Ra2AsI (space group R-3m), ε_[11-20] = -2%, uniaxial | r2SCAN+D3(BJ) | energy difference ΔE with respect to the unstrained lattice: 1.864 meV per atom | tension-positive uniaxial stress: -0.656 GPa
BeZn4S4Te (space group R3m), -3.6% uniaxial strain along [11-20] | GGA-PBEsol | energy difference ΔE with respect to the unstrained lattice: 7.709 meV per atom | tension-positive uniaxial stress: -3.444 GPa
In3Ga2AsSb4 (space group R3m), ε_[0001] = -2.25%, uniaxial | r²SCAN | energy difference ΔE with respect to the unstrained lattice: 4.367 meV per atom | tension-positive uniaxial stress: -1.970 GPa
ZnTa2O6 (space group P42/mnm), ε_[001] = +3%, uniaxial | r²SCAN | energy difference ΔE with respect to the unstrained lattice: 8.785 meV per atom | tension-positive uniaxial stress: 8.091 GPa
Al3BN2P2 (space group P-4m2), +2.4% (001) biaxial strain, out-of-plane dimension fixed | r²SCAN | energy difference ΔE with respect to the unstrained lattice: 15.88 meV per atom | average in-plane stress (σxx + σyy)/2 (tensile > 0): 7.847 GPa
Hg2Zn4S3Se3 (space group P3m1), -1% uniaxial strain along [0001] | PET-OMAD-S (machine-learned potential) | energy difference ΔE with respect to the unstrained lattice: 0.642 meV per atom | tension-positive uniaxial stress: -0.908 GPa
FeCu4S4 (space group I-42m), ε_[001] = +2%, uniaxial | MACE-MPA-0 (machine-learned potential) | energy difference ΔE with respect to the unstrained lattice: 1.287 meV per atom | tension-positive uniaxial stress: 1.247 GPa
MnP-type NiSi, (100) biaxial strain, ε = -1% | GFN1-xTB (tight binding) (remark: doubtful: it relaxed to a cell whose proportions differ from the given one's by over 8%) | energy difference ΔE with respect to the unstrained lattice: 0.729 meV per atom | average in-plane stress (σxx + σyy)/2 (tensile > 0): -1.155 GPa
KRbTl2O2 (space group Cm), (010) biaxial strain, ε = -0.8% | r2SCAN+D3(BJ) | energy difference ΔE with respect to the unstrained lattice: 0.517 meV per atom | average in-plane stress (σxx + σyy)/2 (tensile > 0): -0.439 GPa
In3Al2P2Sb3 (space group R3m), (0001) biaxial strain, ε = +1.5% | GGA-PBEsol | energy difference ΔE with respect to the unstrained lattice: 4.403 meV per atom | average in-plane stress (σxx + σyy)/2 (tensile > 0): 1.613 GPa
HgZn4Se2Te3 (space group R3m), ε_[11-20] = -2.4%, uniaxial | Stillinger-Weber (force field) | energy difference ΔE with respect to the unstrained lattice: 3.621 meV per atom | tension-positive uniaxial stress: -1.886 GPa
half-Heusler ZrCoAs, (001) biaxial strain, ε = +1.2% | LDA | energy difference ΔE with respect to the unstrained lattice: 4.687 meV per atom | average in-plane stress (σxx + σyy)/2 (tensile > 0): 4.032 GPa